First-principles data

With DFT-r2SCAN, we obtain for CoSr on amorphous ZrO2 (remark: a learned potential made the glass; this method failed a lab check: effective work function on HfO₂) a Φm,eff of 3.527 eV. With DFT-r2SCAN, we obtain for a crystalline Hf3Al gate electrode on hafnium silicate, interfacial oxygen 2 nm⁻² (remark: a learned potential made the glass; this method failed its lab check) a Φm,eff of 4.052 eV. Calculations on Ba3Ir on amorphous ZrO2 with DFT-r2SCAN (remark: a learned potential made the glass; this method failed a lab check: effective work function on HfO₂) yield a Φm,eff of 3.563 eV. Calculations on a largely disordered Nb3La gate electrode on zirconia with DFT-r2SCAN (remark: a learned potential made the glass; this method failed its lab check) yield a Φm,eff of 3.568 eV. With DFT-r2SCAN, we obtain for a largely disordered AuCa gate electrode on hafnium oxide (remark: a learned potential made the glass; this method failed its lab check) a Φm,eff of 3.283 eV. Calculations on a W3Cr gate electrode on hafnium oxide with DFT-r2SCAN (remark: a learned potential made the glass; this method failed a lab check: effective work function on HfO₂) yield a Φm,eff of 3.831 eV. Calculations on crystalline Hf3WC4 on amorphous HfO2 with 4.5 O/nm² between them with DFT-r2SCAN (remark: a learned potential made the glass; this method failed its lab check) yield a Φm,eff of 3.752 eV. Calculations on a crystalline titanium gate electrode on hafnium oxide with DFT-r2SCAN (remark: a learned potential made the glass; this method failed its lab check) yield a Φm,eff of 3.618 eV. With DFT-r2SCAN, we obtain for crystalline Hf on amorphous HfSiO4 with 2 O/nm² between them (remark: a learned potential made the glass; this method failed its lab check) a Φm,eff of 3.935 eV. Calculations on a Co3Ba gate electrode on zirconia with DFT-r2SCAN (remark: a learned potential made the glass; this method failed a lab check: effective work function on HfO₂) yield a Φm,eff of 3.580 eV. With DFT-r2SCAN, we obtain for a largely disordered Pb3Ir gate electrode on alumina, interfacial oxygen 2 nm⁻² (remark: a learned potential made the glass; this method failed its lab check) a Φm,eff of 4.234 eV. With DFT-r2SCAN, we obtain for AlBe on amorphous SiO2 (remark: a learned potential made the glass) a Φm,eff of 3.857 eV, a vacuum WF of the gate electrode with the dielectric removed of 4.143 eV and an unrelaxed interfacial separation energy per unit area of 1.153 J/m2.